CdHgZr₂P₃Cl₃ (Cm) | PBE+D3(BJ) | mean distance from Cd to its 5 nearest neighbours 2.684 Å | mean distance from Hg to its 5 nearest neighbours 2.720 Å